Calculated properties

| Compound | Theory | W_sep [J/m^2] | d_min (film–substrate) [angstrom] | Interfacial dipole [eV] |
|---|---|---|---|---|
| film of hexagonal GaN(10-10) on Cu2HgSiS4(110) | r2SCAN+rVV10 | 0.849 | 1.97 | -0.315 |